Computed values

We ran r2SCAN-D4/SMD//B3LYP-D4 with no outer waters on the [MoOCl2(OH)3]²⁻, H⁺/[MoCl2(OH)4]²⁻ couple in aqueous solution (remark: the same calculation in ωB97M-V/SMD missed its lab check; the method's mean absolute error on like measurements is 0.26 V) and found that its standard redox potential (vs. SHE) is -0.39 V. When the carbon–lanthanum complex (CO–LaHf) in monoclinic HfO2 (oxygen site having 3 hafnium neighbours, mean distance 2.08 Å, excess of spin-up over spin-down worth 1 μB at charge +2 and 2 μB at charge +1, charge +2 relaxed to a metastable form) is calculated with HSE (remark: it has rearranged away from the named sites; one charge is never the lowest (negative U); such values missed their lab check), the lattice relaxation energy in charge state +2, starting from the relaxed structure of charge state +1 is 1.35 eV, the Huang–Rhys factor for lattice relaxation after the charge-state change +1 → +2, evaluated in charge state +2 is 38, the effective phonon energy at charge +2, +2/+1 configuration coordinate is 31 meV, the lattice relaxation energy in charge state +1, starting from the relaxed structure of charge state +2 is 1.51 eV, the Huang–Rhys factor for lattice relaxation after the charge-state change +2 → +1, evaluated in charge state +1 is 42 and the effective phonon energy at charge +1, +2/+1 configuration coordinate is 32 meV. We ran HISS on an H at an O vacancy site in amorphous In Si oxide with In and Si in the atomic ratio 5:1 (average over sites) (remark: a learned potential made the glass; not checked against measurements; leaves out levels buried in the valence band, so may be too shallow; some of its traps are shallow in r2SCAN, and may ionise in a larger cell) and found that its filled Kohn-Sham defect level relative to the conduction band minimum, charge -1 is -1.11 eV. When one Pb atom on a free-standing trigonal-prismatic (1H) MoSe2 monolayer with two adjacent Se top-bottom pairs missing is calculated with rev-vdW-DF2 on r2SCAN+rVV10 geometries (remark: the same calculation in r2SCAN+rVV10 missed its lab check), the depth of the deepest binding site below the free-atom energy (positive if bound) is 3.68 eV, the relative energy of the permeation transition state (reference: isolated atom) is -1.75 eV, the energy of the most strongly bound site measured from the adatom state on the pristine sheet is -2.61 eV and the energy relative to an adatom on the pristine sheet at the transition state for passing through is -0.67 eV. When vacancy-assisted bismuth migration in ZrC (Fm-3m, no. 225) (on the C sublattice, in a pair with one C vacancy) is calculated with PBEsol on r2SCAN geometries (remark: the same calculation in r2SCAN missed its lab check), the extrinsic diffusion activation energy (fixed vacancy concentration) is 3.34 eV. When a recoiling B atom in BN (hexagonal BN structure, bonded to 3 N, 192-atom cell at 0 K, at r2SCAN+rVV10's lattice, kicked along [1 -0.49 -0.51 -0.02], 31° from pointing at a bonded neighbour, on a line that passes 0.1 Å from the B atom 2.5 Å ahead) is calculated with r2SCAN molecular dynamics (remark: not checked against measurements), the E_stored (relaxed defects, E_PKA = 67.5 eV) is 14.57 eV and the E_stored (relaxed defects, E_PKA = 74 eV) is 10.13 eV. We ran r²SCAN on Bi diffusion along the coincidence interface of Cu(111) with N-terminated WC-type TaN(0001) (lattices matched 4:3 by surface cells, in-plane rotation 30°, TaN lattice strained to fit by -0.6% and -0.6%) (remark: this method missed its lab check; an idealized interface) and found that its ΔE_seg (reference: most stable solute site in bulk Cu, negative = segregation favored) is -0.11 eV. When Fe on Ge's site in rutile GeO2 (P42/mnm) (net spin 2 μB at charge 0 and 3 μB at charge -1, in a metastable form at charge -1) is calculated with DD-r2SCAN (remark: a lower electronic state was found; such values missed their lab check), the vertical transition energy for radiative electron capture, initial charge state 0 is 1.68 eV, the Franck-Condon photoionization energy for electron release from charge -1 is 3.98 eV, the vertical emission energy for radiative capture of a hole by the defect in charge state -1 is 1.02 eV and the vertical optical transition energy for hole ionization at q = 0 is 3.32 eV.